Calculated properties

According to r²SCAN, NbWTi₂O₈ in Pm (remark: doubtful: it includes the strain energy of another functional's geometry) has an E_f of -2.8 eV atom⁻¹.
According to rigid-ion Morse (force field), MnSnO₃ in R3c (+2% (0001) biaxial strain) has an energy difference ΔE with respect to the unstrained lattice of 8.238 meV per atom and a ⟨σ_∥⟩ (tension positive) of 5.512 GPa.
At the PBEsol level, In₂ScAlO₆ in P4/mmm shows a volumetric mass density of 5.816 g/cm3, an average nearest-neighbour interatomic distance of 2.029 angstrom, an a-axis lattice constant of 5.391 angstrom, a cell parameter along the c axis of 3.906 angstrom and a mean distance between the indium site and the 12 closest atoms of 2.719 angstrom.
At the EAM (force field) level, TiNiCu in I4mm (+2% strain applied along the [110] axis) (remark: doubtful: it relaxed to a cell whose proportions differ from the given one's by over 8%) shows an energy difference ΔE with respect to the unstrained lattice of 1.780 meV per atom and a σ (uniaxial, tension positive) of 2.209 GPa.
According to PET-OMat-S (machine-learned potential), AgLiMnS₂ in I-4m2 (remark: not the ground state) has an E_f of -0.4 eV atom⁻¹.
According to r2SCAN+rVV10, GeZrN2 in R-3m has a C44 of 78.40 GPa, a Hill-averaged Poisson ratio of 0.247, a longitudinal sound speed in the polycrystalline material of 7.007 km s⁻¹, a S-wave velocity of the polycrystalline material of 4.060 km s⁻¹ and a θ_D from the mean sound velocity of 572.2 K.
According to r²SCAN, TiSiC₂ in P3m1 has a volume of 12 Å³/atom.
According to LDA, In4TeSeS2 in P3m1 has a C44 of 16.05 GPa and a Hill-averaged Poisson ratio of 0.280.
According to PBE, LaTiY2O6 in P3m1 (on the lattice of LaLuY2O6) has an average nearest-neighbour interatomic distance of 2.268 angstrom and a mean distance between the titanium site and the 4 closest atoms of 2.147 angstrom.
At the GW (G0W0@PBE) level, ZnTe in F-43m shows a calculated minimum direct energy gap of 1.954 eV. Experiment gives it a band gap of 2.26 eV (cubic, 300 K).
At the PBE level, GaBSb₂ in P-4m2 (at a pressure of 4 GPa) shows a calculated band gap E_g of 0.0 eV.
According to PET-OMAD-S (machine-learned potential), BaCaTi2O6 in P4/mmm (P4/mmm order with 33% unlike pairs) has a total energy with respect to the Fm-3m-ordered phase of -15.44 meV per atom.